Simulation summary

Formula & Symmetry & Method & Remark & Electron effective mass m* [mₑ] \\
\hline
AgLuSSe & R-3m, No. 166 & HSE06 & - & 0.25 \\
AlBGaP2Sb & C2, No. 5 & r2SCAN & - & 0.33 \\
AlIn2LuS6 & R3, No. 146 & optB88-vdW & - & 0.21 \\
Ca3S2Se & Immm, No. 71 & PBEsol & doubtful & 0.39 \\
Cu2InGaO4 & Pmma & r²SCAN+D3(BJ)-ATM & - & 0.48 \\
Ga2MgSSeTe2 & P1, No. 1 & BEEF-vdW & - & 0.20 \\
ordered Sn0.5Ge1.5O3 & R3, No. 146 & HLE16 & doubtful & 1.20 \\
CdMgSe3Zn & Cm, No. 8 & r2SCAN & - & 0.15 \\